Ca6MoO8 in Fm-3m
functional: optB86b-vdW
electronic DOS in a window of about ±0.4 eV centered on the Fermi energy: 0.257 states/eV per atom
spin polarization ratio near the Fermi energy: 97.20 %
largest on-site spin moment: 1.531 Bohr magnetons

Ba3ScPb2O9 in P-3m1, neutral Pb vacancy, 30-atom cell, from the pure elements
functional: SevenNet-0 (machine-learned potential)
remark: doubtful: the cell, or its vacuum, may be too small for this result
energy of formation: 7.77 eV

L21 ErAg2In(110), 4.9 Å film
functional: GGA-PBEsol
electron work function: 3.32 eV

TiCu4 in I4/m, (100) surface, 11.6 Å film
functional: HSE
electronic DOS in a window of about ±0.2 eV centered on the Fermi energy: 0.354 states/eV per atom

FrLuS2(11-20) in P6_3/mmc, 9.9 Å film
functional: GGA-PBEsol
electron affinity χ: 1.92 eV

δ-Al3Ni2, scandium replacing aluminum (6-fold site), 1 in 18
functional: SCAN
remark: doubtful: it includes the strain energy of another functional's geometry
substitution energy E_sub: 1.04 eV

BaTiSn2O6 in P4mm
functional: HSE
theoretical band gap: 2.51 eV

Ca4BiTe2I in I4/mmm, neutral I-on-Ca antisite (next to 2 Bi, 2 I and 2 Te), 32-atom cell
functional: DSH
theoretical max. energy gap near EF: 1.410 eV
net μ_spin per cell: 1 Bohr magnetons
largest on-site spin moment: 0.146 Bohr magnetons